When LiSi2Sb3 (space group Imm2) is calculated with r²SCAN-L, the N(E) within ~0.2 eV of EF is 0.106 states/eV per atom.